First-principles data

Calculations on AcGa [Cmcm] with r²SCAN yield an imaginary dielectric function ε_2 (interband only) at 0.5 eV of 43, an imaginary dielectric function ε_2 (interband only) at 0.75 eV of 45, an imaginary dielectric function ε_2 (interband only) at 1 eV of 34, an imaginary dielectric function ε_2 (interband only) at 1.25 eV of 23, an imaginary dielectric function ε_2 (interband only) at 1.5 eV of 19 and an imaginary dielectric function ε_2 (interband only) at 2 eV of 21.
With r2SCAN+rVV10, we obtain for K6InS4 [P6_3mc, no. 186] an imaginary dielectric function ε_2 (interband only) at 0.5 eV of 18, an imaginary dielectric function ε_2 (interband only) at 0.75 eV of 5.5, an imaginary dielectric function ε_2 (interband only) at 1 eV of 2.1, an imaginary dielectric function ε_2 (interband only) at 1.25 eV of 0.82, an imaginary dielectric function ε_2 (interband only) at 1.5 eV of 0.93 and an imaginary dielectric function ε_2 (interband only) at 2 eV of 0.66.
Calculations on BaMg4Sn8 [I4/mmm, no. 139] with r²SCAN yield an imaginary dielectric function ε_2 (interband only) at 3 eV of 12 and an imaginary dielectric function ε_2 (interband only) at 5 eV of 2.7.
Calculations on GdSiI [P-3m1, no. 164] with r2SCAN+rVV10 yield an imaginary dielectric function ε_2 (interband only) at 0.5 eV of 38, an imaginary dielectric function ε_2 (interband only) at 0.75 eV of 13, an imaginary dielectric function ε_2 (interband only) at 1 eV of 7.5, an imaginary dielectric function ε_2 (interband only) at 1.25 eV of 5.0, an imaginary dielectric function ε_2 (interband only) at 1.5 eV of 4.3 and an imaginary dielectric function ε_2 (interband only) at 2 eV of 4.2.
With r²SCAN, we obtain for Mg3Zr2In3 [Pmmm, no. 47] an imaginary dielectric function ε_2 (interband only) at 0.5 eV of 14, an imaginary dielectric function ε_2 (interband only) at 0.75 eV of 15, an imaginary dielectric function ε_2 (interband only) at 1 eV of 19, an imaginary dielectric function ε_2 (interband only) at 1.25 eV of 20, an imaginary dielectric function ε_2 (interband only) at 1.5 eV of 21 and an imaginary dielectric function ε_2 (interband only) at 2 eV of 20.
Calculations on Sr3Pd4Zn4 [Immm] with r²SCAN yield an imaginary dielectric function ε_2 (interband only) at 0.5 eV of 75, an imaginary dielectric function ε_2 (interband only) at 0.75 eV of 33, an imaginary dielectric function ε_2 (interband only) at 1 eV of 27, an imaginary dielectric function ε_2 (interband only) at 1.25 eV of 23, an imaginary dielectric function ε_2 (interband only) at 1.5 eV of 16 and an imaginary dielectric function ε_2 (interband only) at 2 eV of 13.
With r²SCAN, we obtain for Pd6Ag2Au [Fmmm, no. 69] an imaginary dielectric function ε_2 (interband only) at 3 eV of 9.9 and an imaginary dielectric function ε_2 (interband only) at 5 eV of 4.9.
With r²SCAN, we obtain for germanium triphosphide (GeP3) [R-3m, no. 166] an imaginary dielectric function ε_2 (interband only) at 3 eV of 19 and an imaginary dielectric function ε_2 (interband only) at 5 eV of 14.
Calculations on Sr2Zn4In3Ga [P-4m2, no. 115] with r²SCAN yield an imaginary dielectric function ε_2 (interband only) at 3 eV of 16 and an imaginary dielectric function ε_2 (interband only) at 5 eV of 4.0.
Calculations on MnRhPt2 [P4/mmm, no. 123] with r²SCAN yield an imaginary dielectric function ε_2 (interband only) at 3 eV of 17 and an imaginary dielectric function ε_2 (interband only) at 5 eV of 5.2.
Calculations on NiRhZn6 [Fmmm, no. 69] with r²SCAN yield an imaginary dielectric function ε_2 (interband only) at 0.5 eV of 93, an imaginary dielectric function ε_2 (interband only) at 0.75 eV of 49, an imaginary dielectric function ε_2 (interband only) at 1 eV of 33, an imaginary dielectric function ε_2 (interband only) at 1.25 eV of 24, an imaginary dielectric function ε_2 (interband only) at 1.5 eV of 18 and an imaginary dielectric function ε_2 (interband only) at 2 eV of 14.
Calculations on Sc2Au2Zn [P4/mbm, no. 127] with r²SCAN yield an imaginary dielectric function ε_2 (interband only) at 0.5 eV of 64, an imaginary dielectric function ε_2 (interband only) at 0.75 eV of 35, an imaginary dielectric function ε_2 (interband only) at 1 eV of 32, an imaginary dielectric function ε_2 (interband only) at 1.25 eV of 29, an imaginary dielectric function ε_2 (interband only) at 1.5 eV of 19 and an imaginary dielectric function ε_2 (interband only) at 2 eV of 15.
With r²SCAN, we obtain for Mg5Ag2In2 [Cmce, no. 64] an imaginary dielectric function ε_2 (interband only) at 0.5 eV of 142, an imaginary dielectric function ε_2 (interband only) at 0.75 eV of 79, an imaginary dielectric function ε_2 (interband only) at 1 eV of 56, an imaginary dielectric function ε_2 (interband only) at 1.25 eV of 41, an imaginary dielectric function ε_2 (interband only) at 1.5 eV of 29 and an imaginary dielectric function ε_2 (interband only) at 2 eV of 14.
With r²SCAN, we obtain for Y2Pt3ZnSi4 [P-4m2, no. 115] an imaginary dielectric function ε_2 (interband only) at 0.5 eV of 59, an imaginary dielectric function ε_2 (interband only) at 0.75 eV of 33, an imaginary dielectric function ε_2 (interband only) at 1 eV of 19, an imaginary dielectric function ε_2 (interband only) at 1.25 eV of 15, an imaginary dielectric function ε_2 (interband only) at 1.5 eV of 14 and an imaginary dielectric function ε_2 (interband only) at 2 eV of 11.
Calculations on SrCa4Zn5 [P4/mmm] with r²SCAN yield an imaginary dielectric function ε_2 (interband only) at 0.5 eV of 62, an imaginary dielectric function ε_2 (interband only) at 0.75 eV of 20, an imaginary dielectric function ε_2 (interband only) at 1 eV of 9.3, an imaginary dielectric function ε_2 (interband only) at 1.25 eV of 6.1, an imaginary dielectric function ε_2 (interband only) at 1.5 eV of 5.0 and an imaginary dielectric function ε_2 (interband only) at 2 eV of 10.
With r²SCAN, we obtain for Zr2AlSi2 [Immm, no. 71] an imaginary dielectric function ε_2 (interband only) at 0.5 eV of 47, an imaginary dielectric function ε_2 (interband only) at 0.75 eV of 32, an imaginary dielectric function ε_2 (interband only) at 1 eV of 25, an imaginary dielectric function ε_2 (interband only) at 1.25 eV of 23, an imaginary dielectric function ε_2 (interband only) at 1.5 eV of 21 and an imaginary dielectric function ε_2 (interband only) at 2 eV of 22.